First-principles data

## short-circuited TiN(111)/Al0.67Sc0.33N(0001)/TiN(111) capacitor with a wurtzite film and Ti-terminated electrodes, single-domain film of 10 cation layers, zigzag-chain ordering of the minority cation, abrupt interfaces, rocksalt TiN coherently strained to the film
LDA on r2SCAN+rVV10 geometries results
remark: the same calculation in r2SCAN+rVV10 missed its lab check; the electrode is strained by up to 5.6%; includes any change in the interface's bonding
change in the interfacial barrier EC − EF on ferroelectric switching (P away from minus toward the electrode): -0.95 eV

## tetragonal P4mm BaTiO3(001) slab between two Ir-terminated IrAl(001) contacts held at the same potential, 16 cation planes thick, ending in TiO2 below and BaO above, CsCl-type IrAl strained to fit the film, abrupt single-domain model, at the top electrode
r2SCAN+rVV10 results
remark: this method missed its lab check; the electrode is strained by up to 6.2%; carriers spilled into the film in r2SCAN+rVV10, so barriers and fields reflect a pinned band edge, not the interface; includes any change in the interface's bonding
change in the interfacial barrier EC − EF on ferroelectric switching (P away from minus toward the electrode): -0.97 eV
change in electron barrier height on polarisation reversal (away from the electrode minus towards it, rescaled to a thick film): -0.93 eV
effective screening length of the metal–ferroelectric interface: -0.119 Å

## a shorted capacitor of polar (Pca21) HfO2 (001) between Cu(111) electrodes, 8 cation planes thick, fcc Cu strained to fit the film, abrupt single-domain model, polarization counted from cubic fluorite
RPBE on r2SCAN+rVV10 geometries results
remark: the same calculation in r2SCAN+rVV10 missed its lab check; the electrode is strained by up to 5.3%; includes any change in the interface's bonding
change in the interfacial barrier EC − EF on ferroelectric switching (P away from minus toward the electrode): -0.23 eV

## shorted MIM structure with TiN(001) plates and a (001)-oriented P4mm BaTiO3 insulator, 16 cation planes thick, ending in TiO2 below and BaO above, rock-salt TiN strained to fit the film, abrupt single-domain model, at the top electrode
LDA on r2SCAN+rVV10 geometries results
remark: the same calculation in r2SCAN+rVV10 missed its lab check; the electrode is strained by up to 6.1%; carriers spilled into the film in r2SCAN+rVV10, so barriers and fields reflect a pinned band edge, not the interface; rough, as the potential in the film isn't linear; includes any change in the interface's bonding
change in the interfacial barrier EC − EF on ferroelectric switching (P away from minus toward the electrode): -0.30 eV